## C₈H₆Br₂CuN₂ (C2/m)
r2SCAN+rVV10 results
mean electron effective mass: 26.00 m_e